Calculated properties

With r²SCAN, we obtain for interstitial N at the Al3Sc(111)/Ru(0001) coincidence interface (one solute atom per 0.87 nm², with Ru strained 2.7% and 2.7% to fit a 3:13 surface-cell match at 16.1° rotation) (remark: not checked against measurements; an idealized interface, with no sites tried inside the Ru; the conductor would break within itself first) an energy to move a solute from an interstitial site in bulk Al3Sc to the Al3Sc fracture surface (negative if bound) of -0.67 eV.
With r²SCAN, we obtain for O interstitial at the coincidence-site-lattice interface between Al3Sc(111) and Ta-terminated TaN(0001) with the WC structure (solute coverage 1 atom per 0.87 nm², 1:4 coincidence cell, 0° rotation, TaN strained -1.6% and -1.6%) (remark: not checked against measurements; an idealized interface, with no sites tried inside the TaN; the host has moments that may be an artifact; the conductor would break within itself first) an energy to move a solute from an interstitial site in bulk Al3Sc to the Al3Sc fracture surface (negative if bound) of -1.68 eV.